DFT results

According to phonons alone in PBEsol, at 300 K, with spin-orbit coupling, hexagonal InPt2Sb in #187 has a phonon-limited electrical resistivity at 300 K including spin-orbit coupling of 11.14 micro-ohm cm and a conduction-electron mean free path at 300 K with spin-orbit effects included of 10.5 nm. At the phonons alone in PBEsol, at 300 K, with spin-orbit coupling level, cubic PdIrLu2 in #225 shows a phonon-limited electrical resistivity at 300 K including spin-orbit coupling of 6.74 micro-ohm cm and a conduction-electron mean free path at 300 K with spin-orbit effects included of 17.8 nm. At the phonons alone in PBEsol, at 300 K, with spin-orbit coupling level, cubic TcTa in #221 shows a phonon-limited electrical resistivity at 300 K including spin-orbit coupling of 3.92 micro-ohm cm and a conduction-electron mean free path at 300 K with spin-orbit effects included of 44.0 nm. According to phonons alone in PBEsol, at 300 K, with spin-orbit coupling, cubic TcReTa2 in #225 has a phonon-limited electrical resistivity at 300 K including spin-orbit coupling of 4.65 micro-ohm cm and a conduction-electron mean free path at 300 K with spin-orbit effects included of 41.3 nm. At the phonons alone in PBEsol, at 300 K, with spin-orbit coupling level, hexagonal PdIrLi2 in #187 shows a phonon-limited electrical resistivity at 300 K including spin-orbit coupling of 8.09 micro-ohm cm and a conduction-electron mean free path at 300 K with spin-orbit effects included of 17.8 nm. According to phonons alone in PBEsol, at 300 K, with spin-orbit coupling, tetragonal PtLiH in #123 has a phonon-limited electrical resistivity at 300 K including spin-orbit coupling of 3.10 micro-ohm cm and a conduction-electron mean free path at 300 K with spin-orbit effects included of 26.5 nm.